- Zr3Be5Zn (#189): PBEsol V/N 13.9 Å³/atom